SrScF5 (#71) was studied in r2SCAN (remark: doubtful), where its effective mass of electrons equals 3.31 m0. SnW2O8 (#164) was studied in HSE06+D3(BJ), where its computed minimum vertical band gap equals 5.734 eV. AgZn2GaS2Se2 (#8) was studied in SevenNet-0+D3(BJ) (machine-learned potential), where its lowest zone-center optical phonon frequency (negative if imaginary) equals 36.09 1/cm. ordered AlAs0.4Sb0.6 (#166) was studied in r2SCAN, where its ΔH_f equals -0.07 eV/atom. Al4BN4P (#160) was studied in MACE-MPA-0 (machine-learned potential), where its cell volume per atom equals 11.0 Å^3/atom. Ge2S3H2 (#148) was studied in RS-DDH, where its computed minimum vertical band gap equals 4.475 eV. Within optPBE-vdW, Mo5CoPd3Pt (#25) is found to have a net magnetic moment μ of 0.04 μB per atom. Within PBEsol+SOC, D019 MoCo3 is found to have a density of states within about 0.2 eV of the Fermi energy of 0.832 states/eV per atom, a largest on-site spin moment of 0.314 Bohr magnetons and a highest atom-resolved orbital moment m_L in absolute value of 0.011 Bohr magnetons. Within PBEsol, PtMn (#123) (uniaxial [100] strain of +0.75%) is found to have an E(ε) − E(0) of 0.597 meV/atom and a uniaxial stress (tension positive) of 1.898 GPa. Within PBEsol, WCoNiCu (#47) is found to have a compression modulus of 256 GPa. Mg2C3 (#58) ((001) in-plane biaxial strain of +2%, no out-of-plane cell relaxation) was studied in PBEsol, where its E(ε) − E(0) equals 7.326 meV/atom and its average in-plane normal stress (+ tensile, − compressive) equals 4.614 GPa. 1T-TiSe2 (#164) (uniaxial [1-100] strain of +1.5%) was studied in MS2, where its density of states within about 0.2 eV of the Fermi energy equals 0.209 states/eV per atom and its ⟨v_F⟩ equals 3.058 10⁵ m/s. Pt3Ag5 (#65) (+6.75% shear, axes [100] and [010]) was studied in TM, where its density of states within about 0.2 eV of the Fermi energy equals 0.462 states/eV per atom. MnSi (Pm-3m) was studied in PBEsol, where its density of states within about 0.2 eV of the Fermi energy equals 0.969 states/eV per atom, its ⟨v_F⟩ equals 3.949 10⁵ m/s, its G_VRH equals 116.6 GPa, its polycrystalline Young's modulus (Hill) equals 302.6 GPa, its single-crystal elastic constant C11 equals 374.1 GPa and its single-crystal elastic constant C12 equals 187.5 GPa. Within AM05, HgSnSTe (#10) (lattice parameters set to PbSnSTe values) is found to have a density of states within about 0.2 eV of the Fermi energy of 0.311 states/eV per atom. Within HISS, ZrFe4Al8 (#139) (5 GPa) is found to have a net magnetic moment μ of 0.67 μB per atom. TaZnAl2 (#119) was studied in HSE12s (remark: without LO-TO splitting), where its ω_max(Γ) equals 372 1/cm. Cs2UO2Br4 (#12) was studied in HSE06, where its computed minimum vertical band gap equals 3.410 eV. NaGaPH (P63mc) was studied in SevenNet-l3i5 (machine-learned potential), where its lowest zone-center optical phonon frequency (negative if imaginary) equals 51.37 1/cm. ordered Mn2Ga0.5Al0.5 (#65) was studied in LDA (remark: doubtful: it includes the strain energy of another functional's geometry), where its ΔH_f equals -0.22 eV/atom. Within PBEsol, ordered Hg0.6Mg0.4Te (#166) is found to have a ΔH_f of -0.31 eV/atom. Within vdW-DF-cx, V5CuC2 (#71) (lattice parameters set to V5AuC2 values) is found to have a density of states within about 0.2 eV of the Fermi energy of 0.756 states/eV per atom. Cr3Sn (#223) (lattice parameters set to Cr3Al values) was studied in PBEsol, where its compression modulus equals 363 GPa. BaMoAsO6 (#163) was studied in OFR2 (remark: doubtful: it includes the strain energy of another functional's geometry), where its ΔH_f equals -2.06 eV/atom.